Calculated properties

Crystal	Case	Method	Remark	Result
clean (001)-oriented monoclinic HfO2 surface	Si atom (bonded to 3 H and Si) of intact adsorbed Si2H6, coverage 0.95 × 10¹⁴ cm⁻²	r²SCAN ΔSCF on r²SCAN+rVV10 geometries	not checked against measurements; the surface is metastable, as it has a lower form; at best metastable, as a reacted form is lower; a bond of the surface opens	ΔBE(Si 2p3/2) vs. Si bonded to 3 H and Si in Si2H6(g) -0.45 eV; initial-state contribution to the Si 2p3/2 core-level shift relative to Si bonded to 3 H and Si in gas-phase Si2H6 0.68 eV; ΔBE_final-state(Si 2p3/2) vs. Si bonded to 3 H and Si in Si2H6(g) -1.13 eV
α-cristobalite SiO2(101) surface with 4.9 single silanol groups per nm²	Si atom (in H5O3Si2; bonded to 3 H and Si) of the adsorbed product of the step O-SiH2(SiH3)* + O3 → O-SiH(SiH3)(OOOH)* (earlier: Si3H8 binds at O-H and loses SiH3 as SiH4), coverage 0.61 × 10¹⁴ cm⁻²	r²SCAN ΔSCF on r²SCAN+rVV10 geometries	not checked against measurements; the product may have lower forms	ΔBE(Si 2p3/2) vs. Si bonded to 3 H and Si in Si3H8(g) -0.46 eV; initial-state contribution to the Si 2p3/2 core-level shift relative to Si bonded to 3 H and Si in gas-phase Si3H8 0.12 eV; ΔBE_final-state(Si 2p3/2) vs. Si bonded to 3 H and Si in Si3H8(g) -0.58 eV